HSE06 run on beta-Si3N4 [P63/m], Mn on Si's site, charge 0, spin 3/2, about Cs symmetry finished: spin population summed over all Mn atoms = 2.81 electrons, spin population summed over all N atoms = 0.10 electrons, spin population summed over all Si atoms = 0.08 electrons